Computed values

compound, symmetry, case, functional, remark, result
"P21/m AuAl(010) with a flat, clean surface", -, "primitive surface cell, cell with β = 92°", PBEsol + Boltzmann transport, the same calculation in r2SCAN missed its lab check on pure metals, "1 − p, with p the Fuchs specularity parameter (0 for specular reflection) 0.238; (ρ_film − ρ0)·t/2 for a thick film with two identical surfaces, averaged over current directions 4.78 μΩ cm nm; thickness-normalized surface resistivity contribution, Δρ·t per surface, thick film, [100] current direction 6.91 μΩ cm nm; added resistivity times thickness per surface of a thick film (current perpendicular to [100]) 2.63 μΩ cm nm; fraction of drift momentum lost in electron scattering, 1 - p, before relaxation (0 if specular) 0.234; thickness-normalised excess resistivity Δρ·d for one surface of a thick film, 100% diffuse scattering 20.07 μΩ cm nm"
diamond cubic silicon, Fd-3m, "platinum at a substitutional site, q = +1, 1 unpaired spin", r2SCAN + T-matrix, "not checked against measurements; leaves out scattering by the defect's spin or reorientation; rough, as its electronic state depends on the k-points", resonance frequency for phonon scattering 1.8 THz